Simulation summary

With LDA, we obtain for Y$_2$Sc$_4$Al$_3$InN$_{10}$ (C2/m, monoclinic) (remark: doubtful: it includes the strain energy of another functional's geometry) a ΔE$_f$ of -1.92 eV/atom.